tetragonal perovskite O3PbTi, Bi(Ti); r²SCAN; Bader charge on Bi for defect charge state q = +1: 2.62 e; Bader charge on Bi for defect charge state q = -1: 1.96 e